First-principles data

Cs2MgGeS4 (space group I-42m) | BLYP+D3 | lowest optical phonon at the zone centre (negative if imaginary) 28.31 cm⁻¹